Calculated properties

At the r2SCAN+rVV10 level, Y4As2Te3 (space group R-3m) shows a formation energy of -1.64 eV per atom. According to r2SCAN, ordered NaAsSe$_{1.5}$S$_{0.5}$ (space group P1) has a cell volume per atom of 25.3 Å³/atom. According to r2SCAN, KCr3S3 (space group P63/m) has a calculated direct band gap of 1.01 eV. According to r2SCAN+U, MgNiO$_2$ (space group R$\bar{3}$m) has a cell volume per atom of 9.2 Å³/atom. According to r2SCAN+U, Ba$_2$CoTeO$_6$ (space group Fm$\bar{3}$m) has a cell volume per atom of 13.6 Å³/atom. At the r2SCAN level, CsRb$_2$BiF$_6$ (space group R3) shows a theoretical density of 4.46 g/cm^3, a decomposition energy (negative if stable) of 20 meV per atom and an atomization energy per atom of 3.79 eV per atom. According to r2SCAN, Ce$_2$FeAl$_6$ (space group Fm$\bar{3}$m) has a formation energy of -0.41 eV per atom. At the r2SCAN level, VCo$_5$Pt$_2$ (space group Pmmn) shows a maximum magnetic moment on an individual atom of 2.10 Bohr magnetons, a net magnetization of 0.89 T and a magnitude of the spin polarization at the Fermi level of 36 %.